First-principles data

| Formula | System | Theory | Remark | Result |
|---|---|---|---|---|
| a-In₂O₃ | O atom (neighbours In at 2.08 Å (which has 5 O), In at 2.20 Å (6 O), In at 2.29 Å (5 O), In at 2.45 Å (6 O); 2.32 Å from the defect) at an O vacancy (charge +2; the missing O was bonded to 4 In; nearest metals In at 2.5 Å, In at 2.5 Å, In at 2.5 Å, In at 2.7 Å and In at 3.5 Å), broadening of 1 eV, energy axis shifted so the ZnO peak matches experiment | r²SCAN with half a core hole | not checked against measurements; a learned potential made the glass | O K-edge absorption cross section at the 1st of 3 peaks 0.88 Mb; absolute height of the 2nd of 3 peaks in the oxygen K-edge absorption spectrum 0.90 Mb; peak absorption cross section σ_peak at the oxygen K edge (3rd peak out of 3) 0.41 Mb |
| In-Ga-O in the amorphous phase (In:Ga at. ratio 1:2) | O atom (neighbours Ga at 1.82 Å (which has 4 O), Ga at 1.96 Å (3 O), In at 2.10 Å (5 O); 2.35 Å from the defect) at an O vacancy (charge 0; the missing O was bonded to 1 In and 2 Ga; nearest metals Ga at 1.5 Å, In at 1.9 Å, Ga at 2.4 Å, In at 3.2 Å and Ga at 3.6 Å), broadening of 1 eV, energy axis shifted so the ZnO peak matches experiment | r²SCAN with a full core hole | not checked against measurements; a learned potential made the glass | O K-edge absorption cross section at the 1st of 2 peaks 0.98 Mb; absolute height of the 2nd of 2 peaks in the oxygen K-edge absorption spectrum 1.04 Mb |